Computed values

| Compound | Space group | System | Functional | Remark | Result | lab value |
|---|---|---|---|---|---|---|
| Mo6 Ta1 | Fmmm, orthorhombic | - | WC | doubtful: it includes the strain energy of another functional's geometry | total energy with respect to the I4/mmm structure 31.42 meV per atom | - |
| Cl3 Cs1 | R$\bar{3}$m, rhombohedral | - | TASK | doubtful | directionally averaged hole effective mass (harmonic mean) 2.244 m0 | - |
| SrRh2O6 | P-31m | - | PBEsol+SOC | - | magnetization M 0.2 μB/atom | - |
| C$_{18}$H$_{10}$S$_4$ | P$\bar{1}$, triclinic | - | rVV10 | - | calculated E$_g$ 0.9 eV | - |
| Au3 Fe2 Ir2 Pt1 | Pmmm, orthorhombic | - | MACE-MPA-0 (machine-learned potential) | without LO-TO splitting | ω$_{max}$(Γ) 174 cm^-1 | - |
| C5 Mo1 Si3 V1 | P3m1, trigonal | - | SCAN+rVV10 | - | N(E) within ~0.2 eV of E$_F$ 0.270 states/eV per atom | - |
| La4 Pd3 Rh1 | P$\bar{1}$, triclinic | -2% biaxial strain in the (001) plane | r²SCAN | - | N(E) within ~0.4 eV of E$_F$ 0.692 states/eV per atom; elastic strain energy 5.067 meV per atom; mean in-plane stress (negative in compression) -1.702 GPa | - |
| Ga1 Mn1 Mo4 Se8 | F$\bar{4}$3m, cubic | -3% biaxial strain in the (111) plane, other dimensions held | BEEF-vdW | - | magnetization M 0.3 μB/atom | - |
| F6 Hg1 Pd1 | R$\bar{3}$, rhombohedral | - | WC | without LO-TO splitting | ω$_{max}$(Γ) 588 cm^-1 | - |
| Hf1 O4 Sn1 | P4/nmm, tetragonal | - | r²SCAN | - | mean atomic volume 11 Å³/atom | - |
| Nb3 Se6 W1 | R3, rhombohedral | - | PET-OMAD-S (machine-learned potential) | doubtful: it relaxed to a cell whose proportions differ from the given one's by over 8% | elastic constant C$_{44}$ 106.2 GPa; Poisson's ratio (Voigt–Reuss–Hill average) 0.268; longitudinal sound velocity v$_l$ (polycrystalline) 4.998 km/s; speed of sound (shear waves, polycrystal) 2.813 km/s; θ$_D$ from elastic constants 345.4 K | - |
| Cd2LaNi | Cmcm | +1.5% uniaxial strain along [010], other dimensions held | r²SCAN | - | mean distance to the closest neighbouring atom 2.736 Å; shortest center-to-vertex distance in the Cd coordination polyhedron 2.775 Å; longest Cd–neighbour distance in the first coordination sphere 3.408 Å | - |
| Al4 Co1 Mn8 Ni3 | P$\bar{4}$3m, cubic | -0.8% uniaxial strain along [110] | PBEsol+DMFT | - | largest paramagnetic-state d-shell local moment at long times 2.543 μ_B; largest instantaneous d-shell moment m$_{inst}$ 2.975 μ_B | - |
| C$_{10}$H$_6$S$_2$ | P$\bar{1}$, triclinic | at 0.5 GPa | SCC-DFTB+LJ (tight binding) | - | calculated minimum vertical band gap 2.801 eV | - |
| Cs2 H5 Ni1 | P4/mmm, tetragonal | - | r²SCAN | - | mass per unit volume 3.573 g cm⁻³; mean distance to the closest neighbouring atom 1.948 Å; unit cell dimension a 6.347 Å; c-axis lattice parameter 3.803 Å; average first-shell bond length around the H site 1.651 Å | - |
| Ga4 N1 P3 | Pm$\bar{3}$m, cubic | on the lattice of Ga4As3N | BEEF-vdW | - | bulk modulus K 42 GPa | - |
| C$_{10}$H$_{10}$Cl$_2$CdN$_6$O$_2$ | P$\bar{1}$, triclinic | +2.4% biaxial strain in the (001) plane | rVV10 | - | elastic strain energy 1.227 meV per atom; mean in-plane stress (negative in compression) 0.738 GPa | - |
| O3 S1 | P2$_1$/c, monoclinic | +3% biaxial strain in the (001) plane | rev-vdW-DF2 | - | median optical transition energy 10.05 eV; elastic strain energy 2.076 meV per atom; mean in-plane stress (negative in compression) 1.195 GPa | - |
| CuInSn | P42/mmc | - | LDA | - | N(E) within ~0.4 eV of E$_F$ 0.343 states/eV per atom | - |
| C7H4BrNS | P21 | - | SevenNet-0+D3(BJ) (machine-learned potential) | - | VRH shear modulus G 3.89 GPa; E$_{VRH}$ 10.55 GPa; Poisson's ratio (Voigt–Reuss–Hill average) 0.356 | - |
| Hf3 Te2 | I4/mmm, tetragonal | - | TASK | - | calculated E$_g$ 0.0 eV | - |
| C2 La1 | C2/m, monoclinic | - | GGA-PBEsol | - | E$_f$ -0.2 eV atom⁻¹ | C2 La1 (I4/mmm): formation enthalpy -0.246 eV/atom (298 K) |
| Ca1 Li4 P2 | R$\bar{3}$m, rhombohedral | - | GGA-PBEsol | - | mean atomic volume 16 Å³/atom | - |
| C$_{50}$H$_{56}$F$_4$N$_4$O$_2$ | P$\bar{1}$, triclinic | - | LDA | - | CBM effective mass 1.70 m0 | - |
| Al1 Co1 Ni1 Ti1 | P4$_2$22, tetragonal | - | r²SCAN | doubtful: it includes the strain energy of another functional's geometry | ΔE relative to the F$\bar{4}$3m configuration 147.2 meV per atom | - |
| Cu4Ge2TeSSe4 | Cm | -3% biaxial strain in the (010) plane | GGA-PBEsol | - | mean atomic volume 21 Å³/atom | - |
| Ca2 Nb2 O7 | C2/m, monoclinic | -1% biaxial strain in the (001) plane | GGA-PBEsol | doubtful | directionally averaged hole effective mass (harmonic mean) 1.753 m0 | - |
| Ba3 O8 V2 | R$\bar{3}$m, rhombohedral | - | rMGGAC | doubtful: the differences between the cells may be largely numerical noise or rounding | strong optical absorption onset E$_{onset}$ at 10 μm⁻¹ 4.750 eV; reflectivity R(λ = 589 nm) 12.16 %; refractive index n (λ = 589 nm) 2.071; refractive index n (λ = 193 nm) 1.990; extinction coefficient at 193 nm 0.928 | - |
| Hf4 Se7 Te1 | P3m1, trigonal | -1.5% biaxial strain in the (0001) plane | r²SCAN+D3(BJ) | - | perpendicular strain ε$_⊥$ along the (0001) normal 0.646 % | - |
| ZrPd5Zn | P4/mmm | - | r²SCAN | - | N(E) within ~0.2 eV of E$_F$ 0.409 states/eV per atom; VRH shear modulus G 59.48 GPa; E$_{VRH}$ 158.1 GPa; elastic constant C$_{11}$ 221.4 GPa; elastic constant C$_{12}$ 117.4 GPa; elastic constant C$_{13}$ 128.4 GPa | - |
| Al3 Cr4 Hf1 | P4/mmm, tetragonal | - | HSE | doubtful: it relaxed to a cell whose proportions differ from the given one's by over 8% | magnetization M 1.6 μB/atom | - |
| Ba2 Ga1 O6 Sb1 | Fm$\bar{3}$m, cubic | - | SCAN | - | mean atomic volume 13 Å³/atom | - |